{"compound": "Ba3HfZr2O9", "space_group": "P-3m1", "method": "DFT-r2SCAN", "rms displacement at 298 K (Ba, c) [Å]": 0.084, "rms displacement at 298 K (Ba, perpendicular to c) [Å]": 0.084, "rms displacement at 298 K (Hf, c) [Å]": 0.053, "rms displacement at 298 K (Hf, perpendicular to c) [Å]": 0.053, "rms displacement at 298 K (Zr, c) [Å]": 0.055, "rms displacement at 298 K (Zr, perpendicular to c) [Å]": 0.054}
{"compound": "hexagonal Mn3Sn", "method": "DFT-r2SCAN", "mean linear thermal expansion (1000 K) [ppm/K]": 17.2}
{"compound": "BaCaMgSbP", "space_group": "Cmc21", "system": "600 K", "method": "r2SCAN+rVV10", "lattice thermal conductivity (a) [W/(m K)]": 1.9, "lattice thermal conductivity (b) [W/(m K)]": 1.1, "lattice thermal conductivity (c) [W/(m K)]": 1.1}
{"compound": "aluminum orthovanadate", "space_group": "Cmcm", "system": "n-type carriers", "method": "HSE06 + SOC", "Seebeck coefficient at 300 K (doping 1e+18 per cm³) [μV/K]": -753, "Seebeck coefficient at 300 K (doping 1e+19 per cm³) [μV/K]": -555, "Seebeck coefficient at 300 K (doping 1e+20 per cm³) [μV/K]": -363, "Seebeck coefficient at 300 K (doping 1e+21 per cm³) [μV/K]": -202}
{"compound": "Y2Ag2TeSe3", "space_group": "Cm", "system": "electrons", "method": "r2SCAN + SOC", "Seebeck coefficient at 900 K (doping 1e+18 per cm³) [μV/K]": -593, "Seebeck coefficient at 900 K (doping 1e+19 per cm³) [μV/K]": -402, "Seebeck coefficient at 900 K (doping 1e+20 per cm³) [μV/K]": -222, "Seebeck coefficient at 900 K (doping 1e+21 per cm³) [μV/K]": -114}
{"compound": "Tm2ZnS4", "space_group": "Pnma", "method": "DFT-r2SCAN", "vibrational free energy (50 K) [meV/atom]": 35, "vibrational free energy (100 K) [meV/atom]": 31, "vibrational free energy (200 K) [meV/atom]": 12, "vibrational free energy (298 K) [meV/atom]": -16, "vibrational free energy (600 K) [meV/atom]": -146, "vibrational free energy (1000 K) [meV/atom]": -377}
{"compound": "M′-samarium orthotantalate", "method": "DFT-r2SCAN", "rms displacement along one axis at 0 K (Sm) [Å]": 0.030, "rms displacement along one axis at 0 K (Ta) [Å]": 0.027, "rms displacement along one axis at 0 K (O) [Å]": 0.054}
{"compound": "KCu(CO3)F", "space_group": "Pmc21", "method": "DFT-r2SCAN", "rms displacement along one axis at 0 K (K) [Å]": 0.060, "rms displacement along one axis at 0 K (Cu) [Å]": 0.043, "rms displacement along one axis at 0 K (C) [Å]": 0.054, "rms displacement along one axis at 0 K (O) [Å]": 0.064, "rms displacement along one axis at 0 K (F) [Å]": 0.073}